Computed values

Pb3C2Ge (P3m1, no. 156) by DFT (PBEsol) => electronic DOS in a window of about ±0.2 eV centered on the Fermi energy 0.226 states/eV per atom
LaPd2Al2 (1 0 0) (P4/nmm, no. 129), 6.6 Å film by DFT (PBEsol) => electronic DOS in a window of about ±0.2 eV centered on the Fermi energy 0.704 states/eV per atom
hafnium monosilicide (HfSi), slab cut parallel to the (100) plane, about 14 Å thick by WC => electronic DOS in a window of about ±0.2 eV centered on the Fermi energy 0.479 states/eV per atom
bcc iron (1 1 0) (Im-3m, no. 229), 9.9 Å film by DFT-LDA => electronic DOS in a window of about ±0.2 eV centered on the Fermi energy 1.162 states/eV per atom, degree of spin polarisation around EF 20.79 %, largest local magnetic moment (spin contribution) 2.479 μ_B